Computed values

Task: estimate the r2SCAN result for ScCo6Si4 in #187.
Answer: Bader partial charge averaged over Sc sites 1.64 e, Bader partial charge averaged over Co sites -0.44 e and Bader partial charge averaged over Si sites 0.25 e

Q: What does r2SCAN give for VWMo in #38?
A: The Bader partial charge averaged over V sites is 0.73 e, the Bader partial charge averaged over W sites is -0.52 e and the Bader partial charge averaged over Mo sites is -0.21 e.

Task: estimate the r2SCAN+rVV10 result for C17H17NO3 in P21/m.
Answer: Bader partial charge averaged over C sites 0.07 e, Bader partial charge averaged over H sites 0.04 e, Bader partial charge averaged over O sites -0.71 e and Bader partial charge averaged over N sites 0.35 e

Q: What does r2SCAN give for CoInTaS3 in #11?
A: The Bader partial charge averaged over Co sites is 0.43 e, the Bader partial charge averaged over In sites is 0.70 e, the Bader partial charge averaged over Ta sites is 1.92 e and the Bader partial charge averaged over S sites is -1.02 e.

Task: estimate the r2SCAN result for Zr2Ir2BiAs in #6.
Answer: Bader partial charge averaged over Zr sites 1.71 e, Bader partial charge averaged over Ir sites -1.48 e, Bader partial charge averaged over Bi sites -0.04 e and Bader partial charge averaged over As sites -0.41 e

Task: estimate the r2SCAN result for Ca3Ir8B6 in Fmmm.
Answer: Bader partial charge averaged over Ca sites 1.43 e, Bader partial charge averaged over Ir sites -0.60 e and Bader partial charge averaged over B sites 0.08 e

Q: What does r2SCAN+U give for Cs2Co3FeF12 in #166?
A: The Bader partial charge averaged over Cs sites is 0.95 e, the Bader partial charge averaged over Co sites is 1.74 e, the Bader partial charge averaged over Fe sites is 2.14 e and the Bader partial charge averaged over F sites is -0.77 e.

Q: What does r2SCAN give for VMn4Co10Si5 in #166?
A: The Bader partial charge averaged over V sites is 1.10 e, the Bader partial charge averaged over Mn sites is 0.63 e, the Bader partial charge averaged over Co sites is -0.40 e and the Bader partial charge averaged over Si sites is 0.08 e.

Task: estimate the r2SCAN result for olivine Li2ZnBr4.
Answer: Bader partial charge averaged over Li sites 0.92 e, Bader partial charge averaged over Zn sites 1.03 e and Bader partial charge averaged over Br sites -0.72 e

Task: estimate the r2SCAN result for RbSnF3 in #14.
Answer: Bader partial charge averaged over Rb sites 0.91 e, Bader partial charge averaged over Sn sites 1.52 e and Bader partial charge averaged over F sites -0.81 e

Task: estimate the r2SCAN+rVV10 result for Rb3KU2Se6 in #12.
Answer: Bader partial charge averaged over Rb sites 0.79 e, Bader partial charge averaged over K sites 0.79 e, Bader partial charge averaged over U sites 1.99 e and Bader partial charge averaged over Se sites -1.19 e

Q: What does r2SCAN give for DyNiSi2 in Cmcm?
A: The Bader partial charge averaged over Dy sites is 1.59 e, the Bader partial charge averaged over Ni sites is -1.00 e and the Bader partial charge averaged over Si sites is -0.29 e.